Task: estimate the B2GP-PLYP-D3(BJ)//ωB97X-D3(BJ) result for the gas-phase dissociative electron attachment e⁻ + Se(NHMe)(NEtMe) → Se(NEtMe) + NHMe⁻ (remark: not checked against measurements).
Answer: thermodynamic threshold (T = 0 K) 1.59 eV